We ran r2SCAN on Sn2GeSe3 (P3m1) (+1.6% biaxial strain in the (11-20) plane, other dimensions held) (remark: without LO-TO splitting) and found that its top zone-centre optical mode is 184 cm⁻¹.
When Pt4HfYGe2 (P-6m2, hexagonal) is calculated with PBEsol, the softest optical mode frequency at q = 0 (negative if unstable) is 61.66 cm⁻¹, the phonon-limited in-plane resistivity ρab at 300 K is 10.36 μΩ·cm, the ρc (phonon-limited, 300 K) is 152.8 μΩ·cm, the dimensionless electron–phonon coupling λel-ph is 0.191 and the electron mean free path (EMFP) at 300 K is 16.98 nm.
When Ga7N2P2As3 (R3m, rhombohedral) (+1.5% biaxial (0001) strain at constant perpendicular cell length) is calculated with GFN1-xTB (tight binding), the strain energy per atom is 4.537 meV/atom and the average in-plane stress (σxx + σyy)/2 (tensile > 0) is 2.296 GPa.
When PtAu2 (Immm, orthorhombic) (lattice parameters set to Rh2Pt values) is calculated with PBEsol, the softest optical mode frequency at q = 0 (negative if unstable) is 124.5 cm⁻¹, the dimensionless electron–phonon coupling λel-ph is 0.082 and the electron mean free path (EMFP) at 300 K is 64.19 nm.
We ran HSEsol on Y3MgN (Pm-3m, cubic) and found that its calculated band gap is 0.00 eV.
When Al5AsSb4 (Imm2, orthorhombic) is calculated with vdW-DF, the calculated band gap is 1.19 eV.
We ran r2SCAN on Rb2HgGeSe4 (I-4) and found that its formation energy per atom is -0.82 eV per atom.
We ran MACE-MPA-0 (machine-learned potential) on PtRh4 (I4/m, tetragonal) and found that its formation energy per atom is -0.02 eV per atom.
We ran PBEsol on Cu5IrTi2 (C222, orthorhombic) and found that its D(E) averaged from about 0.2 eV below to about 0.2 eV above EF is 0.576 states/eV per atom, its Voigt–Reuss–Hill shear modulus is 67.64 GPa, its Hill-averaged Young's modulus is 180.7 GPa, its Poisson's ratio νH in the Hill approximation is 0.335, its longitudinal wave velocity of the polycrystalline aggregate is 5.271 km s⁻¹ and its vt (polycrystal) is 2.623 km s⁻¹.
We ran PET-OMAD-S (machine-learned potential) on CGe3Si (Imm2, orthorhombic) and found that its bulk modulus K is 99 GPa.
We ran GAM on Ga3AlAs3Sb (R3m) and found that its softest optical mode frequency at q = 0 (negative if unstable) is 41.73 cm⁻¹.
When AlNaS2 (I-4m2, tetragonal) is calculated with r2SCAN, the volume per atom is 20.2 A^3/atom.